Simulation summary

amorphous SiO2 with 4.1 OH per nm², reaction O-H* + MoO2Cl2 → O-MoO2Cl* + HCl at a full inhibitor layer of trimethoxy(propyl)silane (bound by Si(nPr)(OMe)3 + H* → SiC5H13O2* + CH4O; 2.8 per nm²), less one molecule per cell,, 1.45 nm² cell
functional: r²SCAN+rVV10
remark: one patch of a glass that a learned potential made; the slab has a lower form
r‡(H–Cl) for the reacting atoms: 1.52 Å
r‡(Mo–O) for the reacting atoms: 2.05 Å
r‡(O–H) for the reacting atoms: 1.23 Å
r‡(Mo–Cl) for the reacting atoms: 2.88 Å

amorphous Al2O3 with 7.2 OH/nm², reaction [C4H10O3Si]H* + MoO2Cl2 → [C4H10O3Si]MoO2Cl* + HCl at a full inhibitor layer of butyltrihydroxysilane (bound by Si(nBu)(OH)3 + OH* → SiC4H11O3* + H2O; 3.6 per nm²), in-plane cell area 1.11 nm²
functional: r²SCAN+rVV10
remark: an unconfirmed saddle; one patch of a glass that a learned potential made; the slab has a lower form
r‡(H–Cl) for the reacting atoms: 1.45 Å
r‡(Mo–O) for the reacting atoms: 1.98 Å
r‡(O–H) for the reacting atoms: 1.36 Å
r‡(Mo–Cl) for the reacting atoms: 2.75 Å